Relaxed structures from a DFT study of interstitial C near the interface of SiO2 on 4H-SiC(1-100)

They can include metastable forms and reference structures, such as a clean host or a free molecule. Learned potentials proposed many of the starting structures, and made any amorphous part.

A periodic cell (C81H4O69Si112, charge -1, net moment 1 μB), relaxed in r2SCAN:
266
Lattice="12.3112 0 0 0 10.0772 0 -0.1149 0.7693 25.09" pbc="T T T"
Si 7.62 5.148 0.142
Si 4.526 5.262 0.127
C 4.6 7.177 0.117
C 7.759 7.053 0.169
C 1.5 7.17 0.202
H 3.037 10.018 0.158
Si 10.761 5.123 0.297
Si 1.489 5.279 0.267
C 10.748 7.016 0.336
C 6.058 4.555 0.98
Si 6.158 7.755 1.021
Si 12.302 2.633 1.122
Si 6.093 2.671 1.096
Si 3.029 2.77 1.103
C 0.009 4.516 1.107
C 9.158 4.517 1.057
Si 3.058 7.748 1.109
C 6.165 9.636 1.128
C 9.196 9.627 1.145
Si 9.188 2.673 1.179
C 3.037 4.665 1.151
Si 9.217 7.734 1.167
Si 12.29 7.743 1.15
C 3.046 9.616 1.18
C 12.241 9.621 1.163
Si 1.5 0.18 2.027
Si 4.597 0.188 2.006
C 1.53 2.074 2.011
C 4.554 2.088 1.981
C 7.632 2.055 2.012
C 10.748 2.057 2.022
Si 7.669 0.163 2.061
Si 10.725 0.166 2.068
Si 6.082 5.196 2.791
C 6.138 7.096 2.805
Si -0.009 5.182 2.879
Si 3.043 5.238 2.926
Si 9.18 5.185 2.85
C -0.01 7.083 2.896
C 3.055 7.126 2.897
C 9.21 7.085 2.909
C 7.594 4.553 3.647
C 10.762 4.558 3.697
Si 1.509 2.696 3.804
Si 4.575 2.698 3.783
Si 7.652 2.668 3.775
Si 10.738 2.672 3.792
C 1.51 4.586 3.82
C 4.582 4.589 3.78
Si 1.512 7.733 3.808
Si 4.608 7.738 3.764
Si 7.659 7.714 3.776
Si 10.76 7.721 3.796
C 1.5 9.624 3.808
C 4.598 9.629 3.788
C 7.664 9.593 3.812
C 10.744 9.598 3.818
C 9.197 1.994 4.647
Si 3.05 0.175 4.688
Si 6.134 0.168 4.695
Si 12.273 0.17 4.712
C 3.045 2.073 4.688
C 6.118 2.066 4.672
C 12.276 2.071 4.696
Si 9.204 10.179 4.736
Si 7.595 5.19 5.403
Si 10.77 5.213 5.473
C 7.63 7.074 5.517
C 10.801 7.103 5.531
Si 1.495 5.221 5.608
Si 4.593 5.221 5.571
C 1.516 7.117 5.6
C 4.6 7.118 5.562
C 9.153 4.413 6.014
Si 9.199 2.624 6.413
C 6.138 4.585 6.448
Si 3.043 2.703 6.466
Si 6.137 2.698 6.451
Si 12.261 2.705 6.481
C 3.051 4.595 6.486
C 12.244 4.59 6.495
Si 3.063 7.742 6.47
Si 6.156 7.734 6.452
Si 12.269 7.74 6.486
C 3.049 9.632 6.473
C 6.139 9.624 6.472
C 9.213 9.556 6.513
C 12.276 9.63 6.494
Si 9.219 7.383 6.58
C 9.297 5.455 6.963
C 4.593 2.08 7.324
Si 4.599 10.26 7.347
C 1.493 2.086 7.358
C 7.669 2.078 7.359
C 10.737 2.101 7.405
Si 7.697 10.237 7.367
Si 10.725 10.246 7.393
Si 1.502 10.267 7.369
Si 6.17 5.249 8.232
Si 3.062 5.237 8.277
Si 12.234 5.25 8.298
C 3.069 7.132 8.267
C 6.175 7.141 8.251
C 12.257 7.144 8.302
C 9.222 7.285 8.539
Si 9.256 5.407 8.686
Si 1.492 2.722 9.128
Si 4.603 2.727 9.077
Si 7.68 2.729 9.133
Si 4.636 7.746 9.137
C 4.603 9.633 9.127
Si 10.753 2.736 9.213
C 1.492 4.612 9.152
C 4.628 4.616 9.161
C 7.646 4.614 9.201
Si 1.515 7.758 9.151
Si 7.659 7.83 9.242
C 1.508 9.647 9.16
C 7.663 9.694 9.18
C 10.784 9.702 9.214
Si 10.765 7.834 9.284
C 10.789 4.62 9.375
C 3.06 2.07 9.918
C 6.111 2.106 9.976
Si 3.067 10.245 10.007
Si 6.122 10.305 10.011
C 0.004 2.132 10.132
C 9.2 2.109 10.057
Si -0.002 10.314 10.1
Si 9.22 10.306 10.067
Si 1.495 5.257 10.928
Si 7.625 5.264 10.934
C 1.527 7.148 10.94
C 4.671 7.133 10.936
Si 4.656 5.239 10.985
C 7.66 7.163 11.017
Si 10.767 5.286 11.142
C 10.748 7.181 11.093
Si 3.046 2.72 11.616
Si 6.072 2.702 11.73
Si 9.215 2.72 11.827
C 3.046 4.608 11.757
Si 3.118 7.716 11.776
C 3.079 9.588 11.802
C 6.135 9.702 11.786
C 6.191 4.571 11.924
C 9.129 4.601 11.852
Si 0.006 7.795 11.863
Si 6.159 7.828 11.876
Si 9.18 7.843 11.922
C -0.002 9.659 11.903
C 9.223 9.719 11.865
Si 0.006 2.782 11.953
C 0.006 4.675 12.008
C 4.521 2.106 12.601
C 1.629 2.072 12.667
C 7.606 2.139 12.66
C 10.748 2.114 12.739
Si 1.58 10.251 12.698
Si 4.591 10.298 12.666
Si 7.648 10.351 12.696
Si 10.77 10.318 12.8
O 8.685 4.952 13.228
O 3.296 6.945 13.237
O 0.033 7.144 13.374
Si 3.022 5.352 13.467
O 6.347 7.53 13.516
Si 7.139 4.452 13.577
O 8.96 7.587 13.557
Si 0.152 5.54 13.669
H 10.683 2.499 13.767
O 7.293 2.836 13.925
O 2.141 2.545 13.97
Si 3.786 2.79 14.133
H 4.611 9.846 14.073
O 7.602 9.746 14.218
O 1.721 9.755 14.237
O 4.044 4.415 14.333
O 1.622 5.264 14.27
Si 7.636 8.116 14.367
O 10.821 9.839 14.373
O 11.409 5.136 14.825
O 6.661 5.128 14.932
O 4.223 2.094 15.503
O 2.79 7.773 15.737
Si 1.751 9.025 15.669
Si 11.18 9.422 15.896
O 7.633 7.823 15.961
O 0.231 8.538 15.979
Si 11.316 4.71 16.377
Si 6.091 5.185 16.433
O 11.002 3.121 16.454
O 5.06 6.436 16.474
O 9.951 8.681 16.609
O 11.496 0.634 16.801
Si 3.974 7.557 16.834
O 2.262 10.118 16.768
Si 4.18 2.858 16.928
O 5.462 3.811 17.014
O 2.927 3.875 17.061
O 10.086 5.475 17.074
O 4.609 9.055 17.112
O 0.419 4.954 17.169
Si 8.504 8.363 17.252
O 7.376 5.308 17.361
Si 11.678 2.054 17.465
O 0.918 2.44 17.707
Si 3.566 10.173 17.739
Si 1.518 3.942 17.827
O 4.139 1.6 17.956
Si 8.791 5.557 18.041
O 7.766 9.655 17.956
O 3.222 7.128 18.21
O 8.69 7.168 18.372
O 11.013 2.159 18.926
O 8.927 4.372 19.16
O 3.165 9.611 19.209
O 1.822 4.334 19.362
Si 8.018 10.213 19.491
Si 3.323 8.027 19.556
O 9.595 9.802 19.596
O 7.891 1.794 19.767
O 4.817 7.787 20.113
Si 8.567 3.248 20.311
O 11.693 8.151 20.317
Si 11.276 2.157 20.526
O 2.085 7.597 20.472
O 7.014 9.324 20.461
Si 10.675 9.369 20.718
Si 1.208 4.332 20.857
O 0.199 3.077 20.995
O 0.385 5.727 21.039
Si 6.11 8.066 21.041
O 11.545 10.711 21.02
O 9.901 2.778 21.109
Si 0.603 7.335 21.056
O 6.935 6.672 21.183
O 7.768 4.174 21.409
O 2.444 4.118 21.912
O 9.67 8.97 21.909
Si 7.794 5.648 22.122
O 9.238 6.421 22.3
O 5.487 8.314 22.503
O 0.6 7.894 22.555
Si 9.372 7.882 23.035
O 2.933 8.947 23.066
Si 2.748 4.49 23.459
Si 1.409 8.781 23.62
Si 4.467 8.909 23.586
O 4.094 5.405 23.702
O 7.296 5.469 23.661
O 0.775 10.295 23.653
O 4.963 10.474 23.7
O 7.643 0.874 23.828
O 10.499 0.849 23.858
O 1.47 5.42 23.85
O 7.991 8.223 23.861
H 10.716 5.494 23.971
O 10.648 8.117 24.008
Si 11.987 1.02 24.54
Si 6.167 1.094 24.527
O 2.858 3.249 24.54
Si 9.071 1.179 24.571
O -0.079 2.638 24.728
O 5.944 2.703 24.704
O 9.081 2.802 24.765

A periodic cell (C81H4O69Si112, charge +2), relaxed in HSE06:
266
Lattice="12.3112 0 0 0 10.0772 0 -0.1149 0.7693 25.09" pbc="T T T"
C 4.605 7.186 0.137
Si 7.622 5.16 0.163
Si 4.526 5.274 0.153
C 7.765 7.065 0.182
C 1.5 7.176 0.224
H 3.038 10.025 0.172
Si 10.756 5.136 0.335
Si 1.488 5.288 0.298
C 10.747 7.028 0.353
C 6.074 4.571 1.04
Si 6.16 7.76 1.02
Si -0.003 2.647 1.14
Si 6.091 2.69 1.116
Si 3.031 2.785 1.109
C 9.155 4.534 1.117
Si 3.061 7.756 1.11
C 6.151 9.645 1.123
Si 9.188 2.692 1.205
C -0.004 4.53 1.165
C 3.039 4.675 1.18
Si 9.216 7.746 1.173
Si 12.293 7.749 1.153
C 3.046 9.625 1.196
C 9.195 9.646 1.157
C 12.256 9.629 1.164
Si 1.505 0.193 2.028
Si 4.594 0.201 2.005
Si 7.642 0.184 2.012
Si 10.749 0.181 2.023
C 1.533 2.085 2.027
C 4.554 2.099 1.999
C 7.633 2.075 2.049
C 10.749 2.071 2.056
Si 6.101 5.207 2.847
C 6.141 7.106 2.829
Si -0.015 5.192 2.925
Si 9.183 5.197 2.89
Si 3.048 5.252 2.933
C -0.013 7.092 2.922
C 3.056 7.139 2.911
C 9.21 7.097 2.936
Si 1.523 2.709 3.801
Si 4.567 2.712 3.782
Si 7.638 2.7 3.799
Si 10.76 2.698 3.807
C 1.516 4.598 3.837
C 4.587 4.601 3.8
C 7.643 4.576 3.777
C 10.732 4.575 3.795
Si 1.518 7.747 3.809
Si 7.65 7.705 3.763
Si 10.764 7.704 3.791
Si 4.603 7.751 3.767
C 1.499 9.636 3.82
C 4.599 9.641 3.8
C 7.626 9.606 3.776
C 10.777 9.605 3.794
Si 9.198 0.215 4.421
Si -0.021 0.2 4.712
Si 3.05 0.187 4.687
Si 6.117 0.2 4.691
C 3.047 2.082 4.697
C 6.113 2.085 4.688
C 9.202 2.058 4.705
C 12.285 2.089 4.71
C 7.619 7.056 5.545
Si 1.516 5.236 5.604
Si 4.58 5.234 5.57
Si 7.625 5.169 5.553
Si 10.77 5.173 5.566
C 1.512 7.132 5.601
C 4.598 7.133 5.564
C 10.79 7.065 5.57
C 9.194 9.246 6.002
Si 6.092 2.725 6.448
Si 9.198 7.401 6.418
Si 0.002 2.734 6.474
Si 3.045 2.713 6.465
Si 9.213 2.701 6.492
C -0.025 4.605 6.496
C 3.053 4.604 6.491
C 6.104 4.594 6.463
C 9.205 4.596 6.469
Si -0.021 7.736 6.508
Si 3.059 7.742 6.479
Si 6.124 7.733 6.474
C 3.05 9.631 6.471
C 6.146 9.638 6.481
C 12.273 9.641 6.506
C 9.239 9.989 7.014
C 4.584 2.08 7.33
C 1.506 2.084 7.362
C 7.637 2.143 7.372
C 10.788 2.16 7.42
Si 1.535 10.269 7.384
Si 4.569 10.265 7.362
Si 7.463 0.315 7.548
Si 10.977 0.329 7.59
Si 6.114 5.23 8.236
C 6.142 7.124 8.239
C 9.211 7.128 8.248
Si 3.054 5.231 8.282
Si 9.21 5.213 8.283
Si 12.27 5.234 8.287
C -0.035 7.128 8.286
C 3.062 7.126 8.267
Si 1.494 2.709 9.139
Si 4.589 2.715 9.09
C 7.652 4.617 9.105
C 4.596 9.624 9.127
Si 7.657 2.745 9.164
Si 10.764 2.754 9.231
C 1.49 4.598 9.15
C 4.607 4.603 9.166
C 10.732 4.63 9.224
Si 4.617 7.737 9.15
Si 7.662 7.746 9.156
Si 10.745 7.749 9.192
Si 1.52 7.75 9.163
C 1.505 9.64 9.164
C 7.662 9.639 9.209
C 10.786 9.647 9.252
C 3.054 2.056 9.919
C 6.106 2.08 9.97
C 9.199 2.102 10.028
Si 3.062 10.239 10.028
C -0.007 2.11 10.124
Si 6.095 10.277 10.053
Si 9.22 10.301 10.096
Si 0.015 10.284 10.155
Si 1.482 5.245 10.927
Si 7.645 5.251 10.863
C 1.518 7.137 10.933
C 4.668 7.124 10.928
C 7.684 7.15 10.932
Si 4.646 5.229 10.988
Si 10.718 5.276 11.043
C 10.708 7.168 10.991
Si 3.037 2.711 11.624
Si 6.062 2.69 11.734
C 3.033 4.599 11.741
Si 9.211 2.7 11.818
C 9.117 4.579 11.792
Si 3.112 7.707 11.78
Si -0.027 7.772 11.823
Si 6.174 7.812 11.844
C 3.076 9.58 11.802
C 6.129 9.686 11.793
C 6.205 4.562 11.857
C -0.045 4.662 11.931
Si 9.173 7.837 11.884
C -0.007 9.635 11.92
C 9.222 9.714 11.859
Si -0.007 2.769 11.95
C 4.512 2.102 12.598
C 7.602 2.132 12.645
C 1.618 2.064 12.667
C 10.739 2.101 12.727
Si 1.581 10.234 12.725
Si 4.583 10.291 12.682
Si 7.645 10.343 12.7
Si 10.766 10.306 12.826
O 8.687 4.957 13.139
O 3.289 6.934 13.222
O 12.221 7.105 13.31
Si 7.149 4.463 13.537
Si 2.989 5.347 13.455
O 6.395 7.498 13.457
O 8.971 7.573 13.501
Si 0.075 5.515 13.632
H 10.671 2.493 13.752
O 2.123 2.55 13.938
O 7.309 2.848 13.874
Si 3.763 2.793 14.142
H 4.617 9.837 14.083
O 1.562 5.265 14.185
O 1.752 9.729 14.242
O 7.606 9.722 14.199
O 4.005 4.417 14.314
Si 7.659 8.094 14.349
O 10.819 9.836 14.381
O 11.38 5.079 14.803
O 6.627 5.128 14.866
O 4.204 2.091 15.492
O 2.801 7.747 15.745
Si 1.769 9.003 15.691
O 7.659 7.81 15.93
Si 11.188 9.408 15.913
O 0.241 8.527 15.952
O 11.02 3.085 16.444
Si 11.332 4.671 16.375
Si 6.103 5.168 16.4
O 5.077 6.418 16.464
O 9.957 8.663 16.602
O 11.511 0.612 16.812
Si 3.99 7.534 16.844
O 2.284 10.095 16.775
Si 4.199 2.839 16.935
O 5.481 3.792 16.968
O 2.949 3.849 17.089
O 0.448 4.921 17.127
O 10.122 5.439 17.092
O 4.626 9.03 17.101
Si 8.511 8.343 17.249
O 7.427 5.268 17.261
Si 11.693 2.034 17.474
O 0.93 2.42 17.71
Si 3.596 10.149 17.74
Si 1.528 3.92 17.833
O 4.183 1.57 17.939
Si 8.799 5.524 18.018
O 7.775 9.629 17.957
O 3.249 7.112 18.222
O 8.679 7.133 18.344
O 11.026 2.15 18.93
O 8.879 4.36 19.157
O 3.201 9.597 19.209
O 1.801 4.327 19.368
Si 8.008 10.202 19.491
Si 3.331 8.016 19.564
O 9.579 9.786 19.621
O 7.879 1.78 19.776
O 4.806 7.759 20.16
Si 8.549 3.238 20.31
O 11.689 8.159 20.347
Si 11.27 2.162 20.529
O 2.077 7.615 20.471
O 7.004 9.311 20.46
Si 10.667 9.375 20.733
Si 1.196 4.332 20.861
O 0.186 3.083 21.019
O 11.524 10.72 21.042
O 9.892 2.782 21.099
O 0.391 5.734 21.055
Si 0.605 7.339 21.056
Si 6.11 8.062 21.052
O 6.938 6.676 21.236
O 7.773 4.169 21.434
O 2.428 4.132 21.935
O 9.678 8.969 21.943
Si 7.792 5.635 22.146
O 9.231 6.41 22.365
O 5.507 8.34 22.527
O 0.613 7.882 22.572
Si 9.372 7.881 23.054
O 2.937 8.955 23.103
Si 2.74 4.495 23.472
Si 1.408 8.782 23.618
Si 4.474 8.925 23.584
O 4.088 5.406 23.749
O 7.301 5.459 23.704
O 0.78 10.298 23.669
O 4.95 10.495 23.717
O 7.641 0.902 23.847
O 10.501 0.869 23.884
O 1.459 5.405 23.905
O 8.008 8.244 23.913
H 10.694 5.479 24.019
O 10.643 8.109 24.046
Si 11.997 1.036 24.531
Si 6.158 1.118 24.516
Si 9.07 1.204 24.568
O 2.86 3.257 24.565
O 5.952 2.722 24.737
O -0.085 2.65 24.761
O 9.083 2.82 24.804

A periodic cell (C81H4O69Si112, charge +1, net moment 1 μB), relaxed in HSE06:
266
Lattice="12.3112 0 0 0 10.0772 0 -0.1149 0.7693 25.09" pbc="T T T"
Si 4.511 5.257 0.145
C 4.571 7.171 0.102
Si 7.617 5.141 0.152
C 7.754 7.051 0.153
C 1.478 7.168 0.236
H 3.021 10.018 0.174
Si 10.752 5.116 0.332
Si 1.472 5.277 0.313
C 10.745 7.009 0.335
C 6.065 4.547 1.016
Si 6.127 7.748 0.959
Si 6.084 2.663 1.112
Si 3.016 2.773 1.119
C 9.149 4.511 1.099
Si 3.046 7.748 1.113
Si 9.219 7.733 1.138
C 6.149 9.626 1.138
Si 12.289 2.633 1.165
Si 9.181 2.667 1.209
C 12.294 4.52 1.182
C 3.03 4.666 1.183
Si 12.27 7.742 1.18
C 3.032 9.616 1.197
C 9.188 9.623 1.173
C 12.225 9.622 1.202
Si 1.49 0.183 2.044
Si 4.583 0.19 2.01
C 7.624 2.027 2.029
C 1.522 2.076 2.038
C 4.545 2.09 2
Si 7.651 0.153 2.057
Si 10.714 0.168 2.096
C 10.732 2.064 2.078
C 6.085 7.083 2.732
Si 6.096 5.173 2.823
Si 3.039 5.245 2.941
Si 9.18 5.166 2.876
Si 12.277 5.191 2.948
C 3.043 7.132 2.916
C 9.214 7.076 2.89
C 12.268 7.092 2.952
Si 7.605 7.724 3.541
C 7.639 4.47 3.701
Si 7.645 2.621 3.778
Si 1.508 2.704 3.816
Si 4.565 2.704 3.79
Si 10.734 2.689 3.837
C 1.508 4.595 3.844
C 4.586 4.602 3.799
C 10.717 4.585 3.82
Si 1.504 7.746 3.82
Si 10.727 7.723 3.841
Si 4.597 7.75 3.758
C 1.493 9.633 3.827
C 4.585 9.633 3.798
C 7.648 9.579 3.846
C 10.728 9.606 3.859
Si 3.039 0.188 4.699
Si 6.099 0.181 4.704
Si 9.204 0.153 4.739
Si 12.276 0.183 4.728
C 3.042 2.085 4.702
C 6.107 2.065 4.683
C 9.189 2.05 4.718
C 12.276 2.082 4.717
C 7.662 6.747 5.095
Si 7.697 4.965 5.483
Si 1.512 5.236 5.614
Si 4.611 5.239 5.575
Si 10.737 5.227 5.6
C 1.518 7.13 5.608
C 10.737 7.127 5.64
C 4.63 7.152 5.575
C 7.703 7.517 6.143
C 6.141 4.584 6.448
Si -0.026 2.724 6.487
Si 3.038 2.732 6.47
Si 6.118 2.689 6.461
Si 9.225 2.681 6.504
C 3.066 4.623 6.489
C 9.221 4.576 6.491
C 12.275 4.614 6.5
Si -0.008 7.753 6.519
Si 3.054 7.76 6.488
C -0.025 9.641 6.509
C 3.043 9.649 6.485
C 6.086 9.744 6.516
C 9.246 9.695 6.546
Si 5.979 7.917 6.629
Si 9.4 7.849 6.724
C 4.572 2.122 7.34
Si 4.548 0.25 7.386
Si 10.791 0.233 7.433
C 1.501 2.099 7.362
C 7.667 2.1 7.365
C 10.771 2.112 7.415
Si 1.509 10.281 7.387
Si 7.672 10.299 7.403
Si 6.136 5.236 8.229
Si -0.038 5.239 8.292
Si 3.063 5.24 8.284
Si 9.226 5.231 8.286
C -0.022 7.134 8.307
C 3.072 7.136 8.275
C 6.138 7.134 8.302
C 9.273 7.125 8.4
Si 1.496 2.716 9.137
Si 4.595 2.734 9.095
Si 7.671 2.729 9.135
C 7.665 4.62 9.102
C 4.595 9.639 9.136
Si 10.768 2.732 9.208
C 1.502 4.606 9.153
C 4.621 4.619 9.165
C 10.743 4.619 9.226
Si 1.528 7.763 9.17
Si 4.606 7.753 9.19
Si 7.691 7.768 9.204
C 1.51 9.65 9.166
C 7.688 9.65 9.159
C 10.776 9.656 9.202
Si 10.786 7.764 9.273
C 3.059 2.067 9.919
C 6.115 2.091 9.959
C 9.205 2.099 10.026
Si 3.063 10.249 10.031
Si 6.131 10.286 10.008
C 0 2.116 10.122
Si -0.005 10.292 10.112
Si 9.229 10.293 10.066
Si 1.494 5.252 10.927
Si 7.657 5.253 10.858
C 1.531 7.144 10.942
Si 4.659 5.238 10.989
Si 10.732 5.272 11.043
C 4.67 7.132 10.956
C 7.689 7.151 10.968
C 10.739 7.166 11.054
Si 3.045 2.717 11.619
Si 6.076 2.692 11.717
C 3.046 4.604 11.743
Si 9.22 2.702 11.803
C 9.129 4.581 11.79
Si 3.115 7.713 11.798
C 3.082 9.586 11.807
C 6.146 9.697 11.768
C 9.231 9.714 11.849
Si 0.001 2.771 11.941
C 6.216 4.565 11.855
C -0.03 4.665 11.938
Si -0.002 7.78 11.851
Si 6.181 7.825 11.854
Si 9.186 7.838 11.906
C -0.003 9.645 11.902
C 4.525 2.108 12.589
C 7.613 2.139 12.637
C 1.628 2.07 12.664
C 10.746 2.105 12.721
Si 1.582 10.244 12.71
Si 4.601 10.298 12.66
Si 7.657 10.35 12.682
Si 10.773 10.31 12.807
O 8.699 4.962 13.138
O 3.283 6.933 13.24
O -0.023 7.117 13.344
Si 7.16 4.463 13.525
Si 3 5.342 13.456
O 6.383 7.526 13.476
O 8.971 7.586 13.527
Si 0.101 5.517 13.635
H 10.675 2.496 13.746
O 2.139 2.542 13.94
O 7.321 2.851 13.871
Si 3.779 2.79 14.13
H 4.643 9.846 14.064
O 1.58 5.237 14.2
O 1.74 9.738 14.234
O 7.611 9.745 14.193
O 4.021 4.413 14.316
Si 7.655 8.119 14.352
O 10.826 9.838 14.37
O 11.395 5.098 14.808
O 6.636 5.133 14.856
O 4.217 2.091 15.488
O 2.8 7.757 15.74
Si 1.769 9.014 15.678
O 7.65 7.833 15.936
Si 11.189 9.418 15.9
O 0.243 8.54 15.963
O 11.024 3.103 16.447
Si 11.344 4.687 16.375
Si 6.11 5.172 16.383
O 5.078 6.418 16.459
O 9.958 8.675 16.601
O 11.505 0.625 16.801
Si 3.99 7.536 16.831
O 2.294 10.106 16.763
Si 4.212 2.841 16.925
O 5.492 3.797 16.963
O 2.96 3.846 17.095
O 0.46 4.928 17.134
O 10.137 5.455 17.099
O 4.632 9.03 17.096
O 7.435 5.277 17.246
Si 8.512 8.354 17.244
Si 11.694 2.042 17.468
O 0.932 2.424 17.709
Si 3.604 10.153 17.728
Si 1.537 3.92 17.833
O 4.197 1.571 17.933
Si 8.804 5.534 18.009
O 7.776 9.638 17.958
O 3.247 7.113 18.21
O 8.68 7.142 18.34
O 11.026 2.152 18.924
O 8.88 4.363 19.144
O 3.204 9.6 19.197
O 1.81 4.321 19.37
Si 8.011 10.206 19.49
Si 3.337 8.018 19.55
O 9.582 9.795 19.619
O 7.876 1.784 19.767
O 4.819 7.761 20.13
Si 8.545 3.242 20.298
O 11.707 8.171 20.327
Si 11.265 2.166 20.524
O 2.091 7.617 20.468
O 7.007 9.316 20.461
Si 10.676 9.377 20.725
Si 1.193 4.335 20.859
O 11.524 0.649 21.038
O 0.176 3.093 21.011
O 0.395 5.742 21.04
Si 0.615 7.348 21.05
Si 6.107 8.066 21.045
O 9.885 2.786 21.089
O 6.937 6.681 21.231
O 7.76 4.17 21.412
O 2.412 4.126 21.942
O 9.692 8.948 21.927
Si 7.791 5.632 22.134
O 9.239 6.392 22.338
O 5.475 8.341 22.505
O 0.61 7.885 22.564
Si 9.388 7.858 23.037
O 2.906 8.975 23.095
Si 2.719 4.484 23.483
Si 1.385 8.78 23.633
Si 4.443 8.92 23.571
O 4.071 5.388 23.741
O 7.302 5.447 23.686
O 0.752 10.29 23.697
O 4.946 10.478 23.726
O 10.485 0.838 23.9
O 7.634 0.876 23.862
O 1.442 5.4 23.913
O 8.017 8.216 23.882
H 10.71 5.461 24.016
O 10.661 8.08 24.025
Si 6.153 1.099 24.534
Si 11.969 1.021 24.571
Si 9.06 1.183 24.592
O 2.837 3.247 24.571
O 5.936 2.703 24.728
O -0.11 2.637 24.782
O 9.082 2.8 24.802
